Computed values

Formula & Symmetry & Method & Remark & Electron band mass [mₑ] \\
\hline
YBr2Cl & P1 & r2SCAN+D3(BJ) & doubtful & 1.82 \\
tin hafnium oxide (SnHfO3) & R-3c & DFT (PBEsol) & - & 0.39 \\
TiAgCuFr2S4 & C222 & DFT (PBEsol) & - & 0.79 \\
Ga4InAgTeS3Se4 & Cm & r2SCAN meta-GGA & - & 0.18 \\